Computed values

1. MoRu6 in C2/m: PBEsol ΔHf 0.09 eV per atom
2. FePt4Pd4 in I4/mmm: EAM (force field) compression modulus 266 GPa
3. magnesium sulphide (MgS) in Pmmn, Bi on the Mg site (site 2 of 2), on 1 of 24 sublattice sites: HSE06 (remark: doubtful: the result may have an error that comes from the set-up or the analysis) highest spin moment of any atom 0.314 μB
4. zircon-type ScVO4 in I41/amd, Se substituting for V, 1 in 6: MVS (remark: doubtful: the k-mesh, or the interpolation on it, may be too coarse) total spin moment per cell 0.110 μB, highest spin moment of any atom 0.018 μB
5. Pt8Cu3Ag in P-4m2: PBEsol (remark: doubtful) near-Fermi-level density of states (DOS, window half-width ≈ 0.4 eV) 0.440 states/eV per atom
6. Cd6SSe2Te3 in Cm, Sb on the Te site (site 2 of 3), dopant: Sb, 16.7%: LDA calculated electronic gap between occupied and empty levels 0.000 eV
7. SrZn5 in P6/mmm: HSE06 near-Fermi-level density of states (DOS, window half-width ≈ 0.4 eV) 0.339 states/eV per atom
8. HfNiGe2 in Pmn2_1: r²SCAN near-Fermi-level density of states (DOS, window half-width ≈ 0.2 eV) 0.384 states/eV per atom
9. Ti2CSb in P63/mmc, (10-10) surface, 11.1 Å film: PBEsol (remark: doubtful: the cell isn't fully relaxed) specific surface energy 2.33 J m⁻²
10. KAgF5 in C2/m: mBEEF (remark: doubtful: it includes the strain energy of another functional's geometry) ΔHf -1.71 eV per atom
11. Mg9LaSc2 in C2/m, Zr on the Sc site, on 1 of 6 sublattice sites: PBEsol substitution energy 0.51 eV
12. Sc2RhGa3 in P6_3/mmc: PBEsol (remark: without LO-TO splitting) highest-frequency Γ mode without LO–TO splitting 305 cm⁻¹